compound & system & functional & remark & quadrupole coupling C_Q of ¹⁷O [MHz] & field-gradient asymmetry η \\
\hline
InGaZnO$_{4}$ in the amorphous phase & O atom (bonded to 1 In, 1 Ga and 2 Zn; 3.13 Å from the defect) at an O vacancy holding two H (charge +2; as one H on metal and a hydroxyl; the missing O was bonded to 1 In, 1 Ga and 1 Zn; nearest metals Ga at 1.8 Å, In at 2.4 Å, Zn at 2.5 Å, Zn at 3.0 Å and Ga at 3.6 Å) & r2SCAN & such values missed their lab check; a learned potential made the glass & 3.68 & 0.24 \\